Formula & Symmetry & System & Method & Result \\
\hline
chalcopyrite CuInS2 & I-42d & +3% biaxial strain in the (001) plane, other dimensions held & r²SCAN & minimum optical phonon frequency ω_min at the Γ point (imaginary modes negative) 70.85 1/cm \\
La2Au2Zn4InGa & C222 & - & SG4 & density of states N(E) averaged over approximately EF ± 0.4 eV 0.618 states/eV per atom \\